DFT results

Q: What does rev-vdW-DF2//r2SCAN+rVV10 give for α-quartz SiO2(10-10) with 7.6 vicinal silanols per nm², after adsorbing 3.1 HCl per nm² (1.31 nm² surface cell)?
A: The vacuum level offset between the modified and unmodified surfaces (modified minus unmodified), referenced to the bulk-like region of the slab is 0.13 eV.

Q: What does HSE06 at r2SCAN's lattice give for the (Lu_Hf–S_O) defect complex in monoclinic hafnium oxide (P2_1/c, No. 14) (charge +3, at a 3-fold site of O, C1 symmetry, local vibrational mode: the 2nd highest of 2, mainly a stretch of O-S) (remark: its lab check passed, but had no case like this; may lie within the host's longitudinal optical band)?
A: The harm. freq. is 893 1/cm.

Task: estimate the DD-r2SCAN result for the (Mg_Al–H_i) defect complex in α-alumina (R-3c, No. 167) (total magnetization (μB): 1 for q = +1, 0 for q = 0, metastable minimum for q = +1) (remark: one charge is never the lowest (negative U); from an extrapolated curve; such barriers missed their lab check, and real ones can be far lower).
Answer: ΔEb for hole capture, q = 0 (classical, from potential energy curves along the configuration coordinate) 0.02 eV and Eb (Marcus), hole capture, q = 0 0.03 eV